With HSE06, we obtain for monoclinic MgZnGe2As4 (space group Pc) a formation enthalpy of -0.28 eV/atom.
Calculations on tetragonal In3B2As5 (space group I-4m2) with r2SCAN+rVV10 yield a volume per atom of 21.6 Å^3/atom.
Calculations on trigonal InAl2N3 (space group P3m1) (uniaxial strain ε = +2% along [0001]) with DD-PBE0 yield a computed Eg of 2.20 eV.
With AM05, we obtain for Ga2AlAs3 (space group I-4m2) a volume per atom of 23.3 Å^3/atom.